Crystal & Space group & System & Theory & Result \\
\hline
γ-Fe2WO6 & - & - & DFT-r2SCAN & bulk modulus 199 GPa \\
Fe3Se5S & P2/m & - & DFT-r2SCAN & shear modulus 104 GPa; Young's modulus 246 GPa \\
AgCuGa2Te2Se2 & C2 & - & r²SCAN+rVV10 & energy of formation -0.40 eV/atom \\
BiCdO2Cl & P4mm & - & rev-vdW-DF2 & depth of a free layer's highest filled level below the vacuum's 5.55 eV; step in the vacuum level across a free layer 5.20 eV; computed excess of a free layer's band gap over the crystal's -1.51 eV; net moment of a free layer 0.6 μB per nm²; exfoliation energy 104.2 meV/Å² \\
La2RhAs2 & P63/mmc & - & DFT-r2SCAN & energy of formation -1.46 eV/atom \\
potassium hexafluorotantalate & Cmme & - & DFT-r2SCAN & volume 14.3 Å³/atom \\
ScMnNi & Imma & - & DFT-r2SCAN & volume 15.0 Å³/atom \\
HgZr2O4F2 & Imm2 & - & r²SCANh & energy of formation -3.08 eV/atom \\
MgZn2-type LuOs2 & - & ISPIN = 1 & DFT-r2SCAN & bulk modulus 239 GPa \\
β-manganese orthogermanate & - & - & r²SCAN+U & computed band gap 1.06 eV \\
KLi4Br5 & I-4 & - & r²SCAN+rVV10 & computed least direct gap 5.24 eV \\
NaAg2TaO4 & C2/c & - & DFT-PBE & net moment 0.00 μB/atom \\
NaScS2 & Fd-3m & - & DFT-r2SCAN & net moment 0.00 μB/atom \\
La2MgMnO6 & P21/c & - & r²SCAN+U & bulk modulus 157 GPa \\
bismuth selenobromide & Pnma & - & an optimally tuned hybrid (PBE-based, with a spin-orbit correction) & computed excess of the least direct gap over the band gap, by the optimally tuned hybrid 0.09 eV \\
K2SnAs2S6 & P-3 & - & DFT-PBE & computed least direct gap 1.30 eV \\
LiBiSe2 & P3m1 & - & HSEsol & computed least direct gap 1.97 eV; computed band gap with spin-orbit coupling 1.12 eV; density 6.05 g/cm³; energy above competing phases 19 meV/atom \\
ytterbium oxychloride & P4/nmm & - & r²SCAN+rVV10 & volume 16.0 Å³/atom \\
LaRh2O6 & P-31m & - & DFT-r2SCAN & volume 13.3 Å³/atom \\
CsNiFeF6 & P-4m2 & - & a test of r²SCAN+U's magnetic order (no splitting calculated) & mean altermagnetic splitting in HSE06 0.000 eV \\
LaCo4B4 & P42/n & no spin & DFT-r2SCAN & energy of formation -0.36 eV/atom \\
Tl2PdBr4 & P4/mmm & - & r²SCAN+rVV10 & density 5.95 g/cm³; energy above competing phases 10 meV/atom; cohesive energy 2.87 eV/atom \\
sodium tetrafluoroferrate & P-3 & - & DFT-PBE & computed least direct gap 1.29 eV \\
Cs3TlAt2I2 & Fm-3m & - & HSEsol & net moment 0.00 μB/atom \\